Formula, Symmetry, System, Functional, Remark, Result
ordered Bi2Te2.5Se0.5, "C2/m, #12", mobile electrons, r2SCAN + spin-orbit coupling, "The undoped crystal's own electrons and holes change the coefficient by 10 μV/K or more up to 10²⁰ per cm³ at 300 K, up to 10²⁰ at 600 K and up to 10²¹ at 900 K, and the second set's often at heavier doping and lower temperature too. Those values hang on the overlap, and on giving electrons and holes the same relaxation time. r2SCAN can close a real gap. HSE06 gives these bands no gap", thermoelectric power (TEP) at 300 K with doping of 1e+18 per cubic centimetre -15 μV K⁻¹; thermoelectric power (TEP) at 300 K with doping of 1e+19 per cubic centimetre -16 μV K⁻¹; thermoelectric power (TEP) at 300 K with doping of 1e+20 per cubic centimetre -19 μV K⁻¹; thermoelectric power (TEP) at 300 K with doping of 1e+21 per cubic centimetre -29 μV K⁻¹
Mg3BeAl8O16, P63mc, -, DFT-r2SCAN, -, elastic stiffness constant C11 375 GPa; elastic stiffness constant C12 137 GPa; elastic stiffness constant C13 98.4 GPa; elastic stiffness constant C33 421 GPa; elastic stiffness constant C44 103 GPa
Ca3GeSe4, Pmm2, at 300 K, r2SCAN+rVV10, -, grain-interior phonon thermal conductivity parallel to a at 100 nm grain size 2.9 W/m-K; intragranular κ_lat along the b axis (grain size 100 nm) 1.5 W/m-K; intragrain lattice thermal conductivity along c for a grain size of 100 nm 2.3 W/m-K
ordered Mg0.5Zn0.5Se0.5S0.5, "R3m, #160", -, DFT-r2SCAN, -, Raman shift Δν̃ of the most intense peak 73 cm⁻¹; area percentage of the strongest Raman peak 80; Raman efficiency dS/dΩ of the most intense line 73 ×10⁻⁹ per cm per sr; total Raman efficiency S_tot 90 ×10⁻⁹ per cm per sr; mean ε∞ 4.94
Fe3Co, "Cmmm, #65", -, DFT-r2SCAN, -, Fe-projected mean phonon frequency 234 cm⁻¹; Co-projected mean phonon frequency 230 cm⁻¹
LaP2, Cc, -, DFT-r2SCAN, -, ν of the strongest IR band 160 cm⁻¹; integrated molar absorption coefficient of the strongest IR band 100 km/mol; total infrared absorption intensity 1416 km/mol; largest ωLO among the polar modes 445 cm⁻¹
Ca3Mg2Cu2P4, "P-3m1, #164", -, DFT-r2SCAN, -, rms vibrational amplitude of calcium along a single axis at T = 0 K 0.051 Å; rms vibrational amplitude of magnesium along a single axis at T = 0 K 0.055 Å; rms vibrational amplitude of copper along a single axis at T = 0 K 0.047 Å; rms vibrational amplitude of phosphorus along a single axis at T = 0 K 0.050 Å
TlCuZrSe3, "Cmcm, #63", for T = 300 K, DFT-r2SCAN, -, "median phonon group velocity (heat-carrying modes, minimum-κ direction) 1.5 km s⁻¹; median lifetime of the phonons responsible for heat conduction along the hardest heat-flow direction 18 ps"